DFT results

Calculations on the (111) surface of La2YHfAs4 [P2/m] (ending in As over La2YHfAs2) with r2SCAN+rVV10 yield a displacement of surface arsenic atoms away from the middle of the slab of 0.00 Å. Calculations on a randomly substituted solid solution of Nb3Te0.5Sn0.5 [Pm-3n] with r2SCAN yield an average Nb–Te bond length of 2.95 Å and an average Nb–Sn bond length of 2.96 Å.